Simulation summary

Na$_{2}$TaNbO$_{6}$ (R$\bar{3}$, #148), [0001] axis strained uniaxially by -3% | GW (G₀W₀@PBEsol) | calculated band gap E$_{g}$: 3.5 eV
zinc-blende SiGe | GW (G₀W₀@PBE) | calculated band gap E$_{g}$: 1.0 eV [experiment: Si0.5Ge0.5 (alloy, amorphous): optical gap = 1.43 eV (film, hydrogenated a-Si,Ge:H, about 50 at.% Ge, magnetron sputtered, Tauc plot)]
Na3AsS4 (P-421c) | r²SCAN | calculated band gap E$_{g}$: 1.8 eV
Pd$_{3}$Ru$_{3}$GeSi$_{2}$ (P$\bar{6}$, #174), lattice fixed to that of Pd$_{3}$Ni$_{3}$GeSi$_{2}$ | PBE | calculated band gap E$_{g}$: 0.0 eV
HfZrSnSe$_{6}$, 2D form, +4.5% in-plane biaxial strain | PBEsol | calculated band gap E$_{g}$: 0.6 eV
KTaO$_{3}$ (Pm$\bar{3}$m, #221), under biaxial strain of -2.4% in the (001) plane | HSE06 | calculated band gap E$_{g}$: 3.2 eV [experiment: unstrained KTaO3 (perovskite, cubic, Pm-3m): band gap = 3.62 eV (286 K, second of two analyses, Faraday effect)]
Cd$_{2}$SSe (P4/mmm, #123), [001] axis strained uniaxially by -1.6% | HSEsol (remark: doubtful: the step to a band edge, which was taken from another method's bands, may not hold here) | calculated band gap E$_{g}$: 0.4 eV
SrSnS$_{2}$ (Pmm2, #25) | PBEsol | calculated band gap E$_{g}$: 0.2 eV
BiOF (R$\bar{3}$m, #166) | GW (G₀W₀@PBE) | calculated band gap E$_{g}$: 4.0 eV [experiment: BiOF (matlockite (PbFCl) type, P4/nmm): band gap = 3.6 eV]
Ta3VO10 (P-4) | PBE | calculated band gap E$_{g}$: 2.1 eV
Zn$_{2}$GeSiN$_{4}$ (Pc, #7), under biaxial strain of +0.5% in the (100) plane | HSE06@PBE | calculated band gap E$_{g}$: 3.8 eV
HfV$_{2}$TiSi$_{8}$ (Cm, #8), under biaxial strain of -0.5% in the (001) plane | PBEsol | calculated band gap E$_{g}$: 0.0 eV
Li$_{3}$Ag$_{2}$F$_{5}$ (Immm, #71) | PBEsol | calculated band gap E$_{g}$: 0.8 eV
NaCl-type LiI | GW (G₀W₀@LDA) | calculated band gap E$_{g}$: 5.9 eV [experiment: band gap = 6.1 eV (NaCl structure)]
Fe$_{5}$Mo$_{3}$ (Im$\bar{3}$m, #229), under biaxial strain of +3.6% in the (111) plane | PW91 | calculated band gap E$_{g}$: 0.0 eV
TaWS2Se2 (P3m1), at 1.5 GPa | LDA | calculated band gap E$_{g}$: 0.0 eV